Calculated properties

Within ωB97M-V/SMD//B3LYP-D4, the aqueous oxidation of the Si-Si bond of SiH2(SiH3)-SiH3 (a cluster model of silicon) by H2O2 (2 further explicit waters, etchant at 1 mol/L, multistep oxidation) (remark: this method missed its lab check) is found to have a gas-phase electronic part of the Gibbs energy barrier at 25 °C of 119.1 kJ/mol, a continuum solvation part of the Gibbs energy barrier at 25 °C of -45.7 kJ/mol, a zero-point part of the Gibbs energy barrier at 25 °C of 0.8 kJ/mol, a thermal enthalpy part of the Gibbs energy barrier at 25 °C of 1.9 kJ/mol and an entropic (-TΔS) part of the Gibbs energy barrier at 25 °C of 42.4 kJ/mol.
the HCl-mediated splitting of the Hf–O bond in the Hf(OH)3-OSi(OH)3 cluster model of hafnium silicate in aqueous media (explicit solvation by 3 extra waters, 1 molar etchant in preassociated form, bond from metal to entering group formed first) was studied in ωB97M-V/SMD//B3LYP-D4 (remark: this method missed its lab check; the metal has fewer neighbors than in many solids, so may react far more easily than its film; the metal may hold too few waters; ωB97M-V's barriers on metals are below measured ones; forms with a further bridge, which can be much lower, were left out), where its gas-phase electronic part of the Gibbs energy barrier at 25 °C equals -32.4 kJ/mol, its continuum solvation part of the Gibbs energy barrier at 25 °C equals 85.3 kJ/mol, its zero-point part of the Gibbs energy barrier at 25 °C equals 6.9 kJ/mol, its thermal enthalpy part of the Gibbs energy barrier at 25 °C equals -6.5 kJ/mol and its entropic (-TΔS) part of the Gibbs energy barrier at 25 °C equals 15.3 kJ/mol.
Within ωB97M-V/SMD//B3LYP-D4, H2O2-induced Ti–N bond breaking without O–O dissociation at an oxidized titanium nitride surface in water (cluster model: TiF3-NH2) (1 M etchant, 3 more waters treated explicitly, bond from the metal to the incoming group forms first) (remark: this method missed its lab check; the metal has fewer neighbors than in many solids, so may react far more easily than its film; the metal may hold too few waters; ωB97M-V's barriers on metals are below measured ones) is found to have a gas-phase electronic part of the Gibbs energy barrier at 25 °C of 47.9 kJ/mol, a continuum solvation part of the Gibbs energy barrier at 25 °C of -0.2 kJ/mol, a zero-point part of the Gibbs energy barrier at 25 °C of -4.2 kJ/mol, a thermal enthalpy part of the Gibbs energy barrier at 25 °C of -1.3 kJ/mol and an entropic (-TΔS) part of the Gibbs energy barrier at 25 °C of 2.1 kJ/mol.
the aqueous cleavage of the Sn-O bond of Sn(OH)3-OSn(OH)3 (a cluster model of SnO2) by OH⁻ (3 further explicit waters, etchant at 1 mol/L, hydrolysis) was studied in ωB97M-V/SMD//B3LYP-D4 (remark: this method missed its lab check; the metal has fewer neighbors than in many solids, so may react far more easily than its film; the metal may hold too few waters; ωB97M-V's barriers on metals are below measured ones; forms with a further bridge, which can be much lower, were left out), where its gas-phase electronic part of the Gibbs energy barrier at 25 °C equals 32.9 kJ/mol, its continuum solvation part of the Gibbs energy barrier at 25 °C equals 7.4 kJ/mol, its zero-point part of the Gibbs energy barrier at 25 °C equals 2.0 kJ/mol, its thermal enthalpy part of the Gibbs energy barrier at 25 °C equals -2.8 kJ/mol and its entropic (-TΔS) part of the Gibbs energy barrier at 25 °C equals 5.6 kJ/mol.
Within ωB97M-V/SMD//B3LYP-D4, the Ta-N bond-breaking reaction in wet etching of an oxidized tantalum nitride surface (modeled as the cluster TaO(OH)2-NHTaO(OH)2) by aqueous H3PO4 (1 M etchant, 3 more waters treated explicitly, bond from the metal to the incoming group forms first) (remark: this method missed its lab check; another path, with a much lower barrier, may be taken instead; rough, as its top isn't a saddle; the metal has fewer neighbors than in many solids, so may react far more easily than its film; the metal may hold too few waters; ωB97M-V's barriers on metals are below measured ones; forms with a further bridge, which can be much lower, were left out) is found to have a gas-phase electronic part of the Gibbs energy barrier at 25 °C of 59.5 kJ/mol, a continuum solvation part of the Gibbs energy barrier at 25 °C of -10.9 kJ/mol, a zero-point part of the Gibbs energy barrier at 25 °C of -2.3 kJ/mol, a thermal enthalpy part of the Gibbs energy barrier at 25 °C of 1.9 kJ/mol and an entropic (-TΔS) part of the Gibbs energy barrier at 25 °C of -5.3 kJ/mol.
Within ωB97M-V/SMD//B3LYP-D4, F⁻-induced Sn–O bond scission in the SnO2 model cluster Sn(OH)3-OSn(OH)3 in water (1 M etchant, 4 more waters treated explicitly, bond from the metal to the incoming group forms first) (remark: this method missed its lab check; the metal has fewer neighbors than in many solids, so may react far more easily than its film; the metal may hold too few waters; ωB97M-V's barriers on metals are below measured ones; forms with a further bridge, which can be much lower, were left out) is found to have a gas-phase electronic part of the Gibbs energy barrier at 25 °C of 47.4 kJ/mol, a continuum solvation part of the Gibbs energy barrier at 25 °C of 5.6 kJ/mol, a zero-point part of the Gibbs energy barrier at 25 °C of 0.7 kJ/mol, a thermal enthalpy part of the Gibbs energy barrier at 25 °C of -2.4 kJ/mol and an entropic (-TΔS) part of the Gibbs energy barrier at 25 °C of 4.5 kJ/mol.
F⁻-induced Si–O bond scission in the SiO2 model cluster SiF3-OSi(OH)3 in water (plus 4 explicit H2O, etchant conc. 1 M, proceeding associatively) was studied in ωB97M-V/SMD//B3LYP-D4 (remark: this method missed its lab check), where its gas-phase electronic part of the Gibbs energy barrier at 25 °C equals 180.1 kJ/mol, its continuum solvation part of the Gibbs energy barrier at 25 °C equals -150.3 kJ/mol, its zero-point part of the Gibbs energy barrier at 25 °C equals 1.7 kJ/mol, its thermal enthalpy part of the Gibbs energy barrier at 25 °C equals -6.0 kJ/mol and its entropic (-TΔS) part of the Gibbs energy barrier at 25 °C equals 14.5 kJ/mol.
the aqueous reaction of water with the SiO2 model cluster Si(OSiH3)(OH)2-OSiH3 that breaks the Si–O bond (neat H₂O, associative path, 2 added explicit H₂O) was studied in ωB97M-V/SMD//B3LYP-D4 (remark: this method missed its lab check), where its gas-phase electronic part of the Gibbs energy barrier at 25 °C equals 22.8 kJ/mol, its continuum solvation part of the Gibbs energy barrier at 25 °C equals -5.0 kJ/mol, its zero-point part of the Gibbs energy barrier at 25 °C equals 16.3 kJ/mol, its thermal enthalpy part of the Gibbs energy barrier at 25 °C equals -9.5 kJ/mol and its entropic (-TΔS) part of the Gibbs energy barrier at 25 °C equals 65.9 kJ/mol.